Simulation summary

Within DFT-r2SCAN, Ti3Cu2Au in P4mm is found to have a resistivity times mean free path along worst axis of 45.9 ×10⁻¹⁶ Ω m².
Within DFT-r2SCAN, Co2NiIr in I-4m2, tetragonal is found to have a states at Fermi level with spin-orbit coupling of 0.72 per eV per atom and a cohesive energy with spin-orbit coupling of 5.06 eV/atom.
La3Zn2Ge4 in C2/m, monoclinic was studied in DFT-r2SCAN, where its plasma frequency equals 3.10 eV, its rms Fermi velocity equals 4.81 ×10⁵ m/s, its resistivity times mean free path equals 25.9 ×10⁻¹⁶ Ω m², its lowest plasma frequency equals 2.52 eV, its highest plasma frequency equals 3.39 eV and its resistivity times mean free path along best axis equals 22.5 ×10⁻¹⁶ Ω m².
Bi2HfF11 in Ibam was studied in DFT-r2SCAN, where its unscreened plasma energy of free electrons equals 1.52 eV, its least unscreened plasma energy over polarisations equals 0.30 eV, its lowest plasmon equals 1.80 eV, its width of clear window above plasmon equals 1.93 eV, its sunlight absorbed by an opaque piece equals 81 % and its daylight through a 10 nm film equals 95 %.
SrPd6Sb4 in P-6m2 was studied in DFT-r2SCAN, where its reflectance (450 nm) equals 37 %, its reflectance (550 nm) equals 48 %, its reflectance (633 nm) equals 57 % and its reflectance (650 nm) equals 59 %.
Gd9Bi5O5 in P4/n was studied in DFT-r2SCAN, where its formation energy equals -2.23 eV/atom.
Within r²SCAN+U+rVV10, FeZrI6 in P-31m, trigonal is found to have an energy above hull of 3 meV/atom, a density of 5.05 g/cm³ and a formation energy with spin-orbit coupling of -0.806 eV/atom.
Within DFT-r2SCAN, Sr2CuAg4Al5 in Amm2, orthorhombic is found to have a mean Bader basin volume (Sr) of 20.5 Å³, a mean Bader basin volume (Cu) of 20.6 Å³, a mean Bader basin volume (Ag) of 28.7 Å³ and a mean Bader basin volume (Al) of 14.0 Å³.
anti-CdCl2-type cesium monoxide was studied in r²SCAN+rVV10 shifted to the HSE06 gap, where its theoretical onset above band gap equals 0.68 eV, its onset of direct absorption at 10 per μm equals 3.54 eV, its direct absorption at 589 nm equals 0.00 per μm and its efficiency of an ideal solar cell 0.5 μm thick by direct absorption equals 3.8 %.
Rh3IrZn2 in P4/mmm, tetragonal was studied in DFT-r2SCAN, where its absorption of a small sphere in water (400 to 700 nm) equals 11 μm²/μm³ and its absorption of a small sphere in water (700 to 1350 nm) equals 2.8 μm²/μm³.
Within DFT-r2SCAN, Sc2TiPd3 in Cmmm is found to have a reflectance (450 nm) of 34 %, a reflectance (550 nm) of 36 %, a reflectance (633 nm) of 54 % and a reflectance (650 nm) of 57 %.
Within DFT-r2SCAN, Na3PaU2N6 in C2/m, monoclinic is found to have an energy above hull of 0.0 meV/atom, a cohesive energy of 5.43 eV/atom, a density of 7.81 g/cm³ and a formation energy with spin-orbit coupling of -1.362 eV/atom.
Within DFT-HSE06, KMgBO3 in P213, cubic is found to have a theoretical band gap of 6.23 eV.
Within DFT-r2SCAN, Hf2RhPd in C2/m, monoclinic is found to have an absorption of a small sphere in water (400 to 700 nm) of 16 μm²/μm³ and an absorption of a small sphere in water (700 to 1350 nm) of 5.6 μm²/μm³.
ScPd5Se in P4/mmm, tetragonal was studied in DFT-r2SCAN, where its interband ε2 (3 eV) equals 14 and its interband ε2 (5 eV) equals 8.1.
Within DFT-r2SCAN, Ra3P6O6N8 in P-3, trigonal is found to have a formation energy of -1.76 eV/atom.